DFT results

We ran HSE06 on a C-for-O substitution (CO) in baddeleyite-type hafnium oxide (on the O site with 3 Hf neighbours at a mean 2.08 Å, net spin 1 μB at charge +1 and 0 μB at charge 0, in a metastable form at charge 0) (remark: it has rearranged away from the named sites; one charge is never the lowest (negative U); the carrier changes its orbital on the way; such barriers missed their lab check, and real ones can be far lower) and found that its classical electron capture barrier at charge +1 from the configuration coordinate diagram is 0.46 eV and its E_b (Marcus), electron capture, q = +1 is 0.14 eV.

We ran transition-state theory on r2SCAN+rVV10 on the reaction O-H* + RuCp2 → O-Ru(C5H5)* + CpH (RuCp2 = bis(cyclopentadienyl)ruthenium) on amorphous SiO2 with 4.1 OH per nm² (1.45 nm² cell, gas at 10 Pa) (remark: this method missed its lab check on sticking probabilities; includes a surface proton's move; one patch of a glass that a learned potential made; the adsorbed and transition states count from slightly different forms of the surface; the reference surface relaxed to a lower form; the slab has a lower form) and found that its log10 of the net rate per site in s⁻¹ at 150 °C, ignoring competing reactions is -14.0, its log10 of the net rate per site in s⁻¹ at 250 °C, ignoring competing reactions is -10.5, its log10 of the net rate per site in s⁻¹ at 350 °C, ignoring competing reactions is -8.1 and its log10 of the net rate per site in s⁻¹ at 450 °C, ignoring competing reactions is -6.4.

We ran r2SCAN on a Zn atom (bonded to 4 O; 3.75 Å from the defect) at an O vacancy holding one H (charge +1; as H on metal; the missing O was bonded to 1 In, 1 Ga and 2 Zn; nearest metals Zn at 1.9 Å, In at 2.0 Å, Ga at 2.9 Å, Zn at 3.5 Å and Zn at 3.6 Å) in amorphous In-Ga-Zn oxide (In:Ga:Zn = 5:1:6) (remark: such values missed their lab check; a learned potential made the glass; includes a lasting rearrangement of the glass) and found that its ⁶⁷Zn quadrupole coupling constant (C_Q) is 18.4 MHz and its quadrupolar asymmetry parameter η_Q is 0.42.

We ran r2SCAN+rVV10 on a surface Ir atom (bonded to 9 Ir, and to N and Zr of the adsorbate; 0.2 Å above the adsorbate-free surface's top heavy atom; one of 2 alike) beside reacted ZrCp(NMe2)3 (split into C9H17N2Zr (on Ir) and C2H6N (on Ir)) on pristine Ir(111) (coverage 0.98 per nm²) (remark: other products may be lower) and found that its shortest Ir–Ir bond length is 2.68 Å, its Ir-Ir bond length (max) is 2.84 Å, its substrate–adsorbate bond distance d(Ir–N) is 2.18 Å and its substrate–adsorbate bond distance d(Ir–Zr) is 2.88 Å.

When the reaction O-H* + Mo(NtBu)2(NMe2)2 → O-Mo(NtBu)2(NMe2)* + HNMe2 (Mo(NtBu)2(NMe2)2 = bis(tert-butylimido)bis(dimethylamido)molybdenum) at a full inhibitor layer of bis(dimethylamino)dimethylsilane (bound by SiMe2(NMe2)2 + H* → SiC4H12N* + C2H7N; 1.8 per nm²), less one molecule per cell, on amorphous Al2O3 film surface with an areal OH density of 7.2/nm² (1.11 nm² cell) is calculated with optB88-vdW//r2SCAN+rVV10 (remark: not checked against measurements; one patch of a glass that a learned potential made; the slab has a lower form), the reaction energy from the separated reactants to the adsorbed products is -1.85 eV and the overall reaction energy, separated reactants to separated products is -1.54 eV.

We ran scalar-relativistic MP2 on an isolated system of one neutral krypton atom and one neutral thallium atom (lowest electronic state found, relative to the separate atoms) (remark: not checked against measurements; lacks spin-orbit coupling, which matters here) and found that its interaction energy at a separation of 1.1 Å is 169.9 eV, its interaction energy at a separation of 1.2 Å is 112.9 eV, its interaction energy at a separation of 1.3 Å is 76.52 eV, its interaction energy at a separation of 1.4 Å is 52.65 eV, its interaction energy at a separation of 1.5 Å is 36.62 eV and its interaction energy at a separation of 1.6 Å is 25.69 eV.

When the gas-phase DI channel e⁻ + AsH(NH2) → 2e⁻ + As(NH2)⁺ + H is calculated with PBE0-D3(BJ)//ωB97X-D3(BJ) (remark: not checked against measurements), the thermochemical threshold E_th(0 K) is 10.39 eV.

We ran r2SCAN+rVV10 on imidazole adsorbed on diamond(100)-(2×1), with one H on each dimer atom (coverage 0.99 per nm², intact) and found that its closest nonbonded contact between adsorbate C and surface H is 2.63 Å.

When the asymmetric 48.2° grain boundary (5 -7 1)/(-1 -1 1) (Σ15) in fcc Cu is calculated with r2SCAN, the radius of the largest empty sphere, measured to the nearest nucleus is 1.96 Å.

When S-phase Al2CuMg is calculated with RPBE (remark: not checked against measurements), the A_FS (sum of spin-up and spin-down) is 24.7 Å⁻², the average Fermi velocity is 10.3 ×10⁵ m/s and the density of states at the Fermi level is 0.281 states/(eV atom).

We ran rev-vdW-DF2 on an adlayer of CH on Mo(321) (1.11 nm² cell) and found that its work function of the adsorbate-covered surface at 7.2 per nm² is 4.11 eV and its average net Bader charge on each adsorbate at 7.2 nm^-2 is -0.98 e.

When the gas-phase dissociation YCl2(NEtMe)⁺ (rearranged) → YCl2⁺ + NEtMe is calculated with ωB97M-V//ωB97X-D3(BJ) (remark: not checked against measurements), the E_diss at 0 K is 2.66 eV.

We ran TASK on r2SCAN geometries on 4H-SiC (P63mc) with Bi on 2.08% of the C sites (1.0×10²¹ cm⁻³) (periodic array of neutral dopants, site beside 4 Si (hexagonal), at the undoped r2SCAN lattice, site symmetry 3m, no spin-orbit coupling) (remark: not checked against measurements; another form is close in energy, and other methods may prefer it; its carriers are neither clearly free nor bound; the valence band edge is ill-defined) and found that its calculated mean energy of the Bi p level in the gap (above the valence band edge) is 0.23 eV, its calculated bottom of the Bi p level in the gap (above the valence band edge) is -0.01 eV, its calculated top of the Bi p level in the gap (above the valence band edge) is 0.43 eV, its in-gap Bi p-level filling is 100 % and its share on Bi of the Bi p level in the gap is 29 %.

When the gas-phase reaction GaMe2(iPr) → GaHMe2 + propene is calculated with transition-state theory on ωB97M(2)//PBE0-D3(BJ) (remark: not checked against measurements), the lg(k∞/s⁻¹) at T = 200 °C is -4.4, the lg(k∞/s⁻¹) at T = 300 °C is -1.4 and the lg(k∞/s⁻¹) at T = 400 °C is 0.7.

We ran PBEsol on zinc and titanium co-doped GaN, rocksalt phase, at 4.17% and 4.17% of the cation sites, respectively (stress-free, one quasi-random Ga44Zn2Ti2N48 cell) (remark: the same calculation in r2SCAN+rVV10 missed its lab check) and found that its ΔE relative to wurtzite is 783.4 meV per formula unit.

We ran r2SCAN on an O atom (neighbours Ga at 1.84 Å (which has 4 O), In at 2.03 Å (5 O), Zn at 2.13 Å (5 O); 2.58 Å from the defect) at interstitial H (charge -1; as H on metal; nearest metals Zn at 1.7 Å, In at 1.8 Å, Ga at 2.8 Å, In at 3.2 Å and Zn at 3.2 Å) in a-In–Ga–Zn–O with cation ratio In:Ga:Zn = 1:3:2 (remark: such values missed their lab check; a learned potential made the glass; the structure isn't a minimum in HSE06; usually not the lowest form at this charge) and found that its electric quadrupole coupling constant C_Q of the O-17 nucleus is 2.68 MHz and its quadrupolar asymmetry parameter η_Q is 0.80.